At the BLYP level, Sb incorporated on the Ti sublattice in A15 IrTi3 (1 out of 24) (remark: doubtful: it includes the strain energy of another functional's geometry) shows a substitution energy of 0.57 eV.
According to r²SCAN+rVV10+SOC, Pb substituting for Al (site 3 of 3) in InGaAl2P4 (space group P-4m2) (1 in 8) (remark: doubtful) has a substitution energy of 2.79 eV.
According to r²SCAN+rVV10, Al incorporated on the Zn sublattice in ZnNi3C (space group Pm-3m) (1 out of 8) has a substitution energy of -0.87 eV.
At the mBEEF level, Pb incorporated on the Nb sublattice in monoclinic NbInO4 (1 out of 4) (remark: doubtful: it includes the strain energy of another functional's geometry) shows a substitution energy of 9.25 eV.
According to PET-OMat-S (machine-learned potential), Zn incorporated on the Cu sublattice in CuAuSrSi2 (space group I-4m2) (1 out of 5) has a substitution energy of -0.10 eV.
According to DFT (PBEsol), Zn substituting for Ni (14-fold site) in Ni3B (space group Cmcm) (1 in 18) has a substitution energy of 0.18 eV.
At the DFT (LDA) level, Fe incorporated on the Al sublattice in Al3In2RhY3 (space group P31m) (1 out of 9) (remark: doubtful: it includes the strain energy of another functional's geometry) shows a substitution energy of 2.01 eV.
At the TM level, Bi incorporated on the Te sublattice in a sheet of WSTe (1 out of 12) (remark: doubtful: it includes the strain energy of another functional's geometry) shows a substitution energy of 1.57 eV.
At the r²SCAN+SOC level, Pb incorporated on the Ba sublattice in Sr3BaO4 (space group Cmmm) (1 out of 4) shows a substitution energy of 3.30 eV.
According to DFT (PBEsol), Hg incorporated on the In sublattice in ReInBa2O6 (space group Fm-3m) (1 out of 4) has a substitution energy of 2.66 eV.
At the r²SCAN+rVV10 level, Pt incorporated on the Au sublattice in AuVTi2 (space group P4/mmm) (1 out of 8) shows a substitution energy of -1.15 eV.
At the DFT (LDA) level, Sr incorporated on the Rb sublattice in InLiRb2F6 (space group Fm-3m) (1 out of 8) (remark: doubtful: it includes the strain energy of another functional's geometry) shows a substitution energy of -0.42 eV.